First-principles data

We ran PET-MAD-S 1.6 (machine-learned potential) on hexagonal ZrAgAl [P63/mmc, no. 194] and found that its elastic tensor component C44 is 50.72 GPa, its ν (Hill average) is 0.302, its polycrystalline longitudinal elastic wave velocity v_l is 4.974 km/s, its S-wave velocity of the polycrystalline material is 2.647 km/s and its θ_D from elastic constants is 332.5 K.

When a (1 1 1) slab of cubic Ni2As [Fm-3m, no. 225] (6.2 Å thick) is calculated with DFT (r2SCAN), the vacuum work function is 4.6 eV.